Calculations on one impact of a neutral 25 eV Ar atom on α-quartz SiO2(0001) with 9.7 geminal silanols per nm², after adding 2.8 HF per nm² (normally incident, aim offset 0.1 Å from the highest Si atom, line passing H (1.6 Å above the top) at 1.57 Å and O (1.6 Å above the top) at 1.78 Å, slab 0 K, depth origin at the host's highest atom, increasing downward, negative above) with r2SCAN molecular dynamics (remark: one trajectory, not a mean) yield a nearest-neighbor distance of the projectile at t = 37.1 fs of 1.81 Å, a nearest-neighbor distance of the projectile at t = 40.1 fs of 1.89 Å, a nearest-neighbor distance of the projectile at t = 99.8 fs of 2.54 Å, a nearest-neighbor distance of the projectile at t = 196.9 fs of 2.60 Å, a nearest-neighbor distance of the projectile at t = 258.3 fs of 2.74 Å and a nearest-neighbor distance of the projectile at t = 351.9 fs of 3.36 Å.